With PET-OMAD-S (machine-learned potential), we obtain for trigonal Cu2Al3 [P-3m1, #164] (+1.6% uniaxial strain along [1-100]) a volume of 15 Å³/atom.
With PET-OMat-S (machine-learned potential), we obtain for orthorhombic La2LiAuIn4 [Amm2, #38] a bulk modulus of 53 GPa.
Calculations on rhombohedral ordered Sn0.5Si1.5O3 [R3, #146] with rev-vdW-DF2 yield a volume of 13 Å³/atom.
With PBEsol, we obtain for filled skutterudite LaOs4As12 (-0.8% uniaxial strain along [111]) a density of states within about 0.4 eV of the Fermi level of 0.562 states/eV per atom, an energy relative to the unstrained cell of 0.707 meV/atom and a uniaxial stress, positive in tension of -1.565 GPa.
Calculations on hexagonal tungsten disulphide (WS2) [P-6m2, #187] (at 2 GPa) with HSE06+D3 yield a lattice constant a of 3.127 Å, a lattice constant c of 18.71 Å, a density of 7.793 g/cm³, a mean distance to the nearest neighbour of 2.385 Å, a shortest distance from W to its first shell of neighbours of 2.385 Å and a longest distance from W to its first shell of neighbours of 2.385 Å. Experimentally, WS2 (phase not stated) at ambient pressure has a density of 7.5 g/cm³ (hexagonal).
Calculations on monoclinic Na2LuScTe4 [P2/m, #10] with PET-OMat-S (machine-learned potential) yield a bulk modulus of 31 GPa.
With r2SCAN0, we obtain for CBr2O4 [Pna21] a computed band gap of 4.4 eV.
Calculations on trigonal Ga4Al4Te3SeS4 [P3m1, #156] with rev-vdW-DF2 yield a volume of 26 Å³/atom.
With PBEsol, we obtain for rhombohedral Ga2Al5Sb7 [R3m, #160] (+2% biaxial strain in the (0001) plane, other dimensions held) an energy relative to the unstrained cell of 8.935 meV/atom and a mean in-plane stress, positive in tension of 2.387 GPa.
With HSE06, we obtain for rhombohedral Ta3Ru4Zn [R-3m, #166] a volume of 15 Å³/atom.
Calculations on tetragonal Au4SnSb [P4mm, #99] with r2SCAN yield a lowest optical phonon at the zone centre (negative if imaginary) of 27.26 cm⁻¹.
With PBEsol+DMFT, we obtain for rhombohedral V3WS6 [R3, #146] (on the lattice of Nb3WS6) a largest lasting moment of a d shell in the paramagnet of 1.825 μB and a largest instantaneous moment of a d shell of 2.407 μB.
Calculations on hexagonal LaNiSb [P63/mmc, #194] with LDA (remark: doubtful: it includes the strain energy of another functional's geometry) yield an energy of formation of -0.9 eV/atom.
Calculations on μ-Nb7Co6 (+2% uniaxial strain along [1-100]) with PET-OMAD-S (machine-learned potential) yield an energy relative to the unstrained cell of 3.661 meV/atom and a uniaxial stress, positive in tension of 4.287 GPa.
With PBEsol+DMFT, we obtain for monoclinic NaCuMnSe2 [Cm, #8] (-1.6% biaxial strain in the (001) plane) a largest lasting moment of a d shell in the paramagnet of 4.734 μB and a largest instantaneous moment of a d shell of 4.762 μB.
Calculations on hexagonal zinc(II) sulfide with PET-OMat-S+D3(BJ) (machine-learned potential) yield an energy of formation of -0.9 eV/atom. As measured, ZnS (phase not stated) has a formation enthalpy of -206 kJ/mol (298 K).
With HLE17, we obtain for tetragonal SrCuSeF [P4/nmm, #129] (+1.5% biaxial strain in the (001) plane) an onset of strong absorption (10 per μm) of 3.359 eV, a reflectance at 589 nm of 17.04 %, a refractive index at 589 nm of 2.406, an extinction coefficient at 589 nm of 0.002, a refractive index at 193 nm of 2.245 and an extinction coefficient at 193 nm of 1.178.
With PBEsol, we obtain for tetragonal URhSi5 [P4/mmm, #123] a density of states within about 0.2 eV of the Fermi level of 0.843 states/eV per atom.
Calculations on hexagonal InGaS3 [P61, #169] with r2SCAN yield a mean electron mass of 0.25 m_e.
Calculations on RbNa2Au3BiP [R3m] with HSE06 yield a computed smallest direct gap of 1.074 eV.
Calculations on tetragonal ordered Ge0.875Si0.125 [P-4m2, #115] (-2.4% biaxial strain in the (001) plane) with PBEsol yield a volume of 22 Å³/atom.
With r2SCAN+rVV10, we obtain for TiVSi [P4/nmm] (remark: doubtful: it includes the strain energy of another functional's geometry) an energy of formation of -0.7 eV/atom.
With LDA (VWN), we obtain for trigonal manganese ditelluride (MnTe2) [P-3m1, #164] a density of states within about 0.2 eV of the Fermi level of 0.706 states/eV per atom, a mean Fermi velocity of 3.727 10⁵ m/s, a spin polarisation near the Fermi level of 0.88 % and a largest spin moment on one atom of 3.214 μB. In the lab, MnTe2 (cubic, Pa-3) shows an ordered moment of 5 μB (for Mn, 4.2 K).
Calculations on rhombohedral carbon oxysulfide (COS) [R3m, #160] (at 3 GPa) with rev-vdW-DF2 yield a mean electron mass of 1.34 m_e.
Calculations on tetragonal Ta7Mo [I4/mmm, #139] with EAM (force field) yield an elastic constant C44 of 88.08 GPa, a Poisson's ratio (Hill average) of 0.338, a longitudinal speed of sound in a polycrystal of 4.282 km/s, a transverse speed of sound in a polycrystal of 2.117 km/s and an elastic Debye temperature of 271.8 K.
Calculations on cubic TaNb3Co8Al4 [Pm-3m, #221] with r2SCAN yield a net moment of 0.5 μB/atom.
With HSE06, we obtain for cubic Sr2FeZnO6 [Fm-3m, #225] (at 9 GPa) a computed band gap of 0.0 eV.
Calculations on orthorhombic SrCd2YTe4 [Imma, #74] (Imma order with 46% unlike pairs) with HSE06 yield a computed band gap of 0.0 eV.
Calculations on triclinic C8H26Al2N4 [P-1, #2] (at 4.5 GPa) with evGW0@r2SCAN yield a computed smallest direct gap of 6.494 eV.
Calculations on hexagonal Cd4ZnGaN2 [P-6m2, #187] (on the lattice of Co4ZnGaN2) with PBEsol yield a bulk modulus of 605 GPa.
Calculations on trigonal BaTlO6I [P312, #149] with MACE-MPA-0 (machine-learned potential) yield an elastic constant C44 of 22.28 GPa, a Poisson's ratio (Hill average) of 0.337, a longitudinal speed of sound in a polycrystal of 4.068 km/s, a transverse speed of sound in a polycrystal of 2.017 km/s and an elastic Debye temperature of 259.1 K.
Calculations on Ti2SiGe [C2/m] (+0.5% biaxial strain in the (100) plane) with PBEsol yield a volume of 15 Å³/atom.